First-principles data

Co substituting for Si at the Σ11 (113)[1-10] symmetric tilt grain boundary in fluorite CoSi2 (1.07 solute atoms per nm²) was studied in r2SCAN, where its minimum Co-Si distance equals 2.14 Å, its smallest distance between two Co atoms equals 2.32 Å and its segregation-induced normal expansion of the grain boundary, relative to the undecorated boundary equals -0.01 Å. Co replacing Ti at the (011) twin boundary of C54-type TiSi2 (3.53 at./nm² of solute, a < b < c) was studied in r2SCAN (remark: the solute's site lies off the boundary plane), where its minimum Co-Si distance equals 2.39 Å, its q_Bader(Co solute) equals -0.24 e and its segregation-induced normal expansion of the grain boundary, relative to the undecorated boundary equals -0.12 Å. Within r2SCAN, the MnP-type NiSi (110) twin boundary with Co in place of Si (with 1.47 solute atoms per square nanometre) is found to have a minimum Co-Si distance of 2.32 Å, a minimum Co-Ni distance of 2.43 Å, a q_Bader(Co solute) of 0.09 e, a segregation-induced normal expansion of the grain boundary, relative to the undecorated boundary of -0.05 Å and a magnetic moment of the Co solute of 1.57 μB.